crystal  symmetry  system  method  result
Hf$_{2}$ZrN$_{4}$  Fd$\bar{3}$m, no. 227  -  revPBE  formation enthalpy -1.71 eV atom⁻¹
Si$_{3}$C$_{2}$Ge  Imm2, no. 44  (1 0 0) surface plane, 4.7 Å slab  DFT-PBEsol  density of states within about 0.2 eV of the Fermi energy 0.544 states/eV per atom
Ga$_{2}$NP  P3m1, no. 156  -  r²SCAN+D4  formation enthalpy -0.32 eV atom⁻¹
TiSi$_{3}$O$_{8}$  P2/m, no. 10  neutral silicon-site vacancy ($\mathrm{V_{Si}}$) (site 1 of 2), 48-atom supercell, referenced to the pure elements  SevenNet-l3i5 (machine-learned potential)  energy of formation 13.53 eV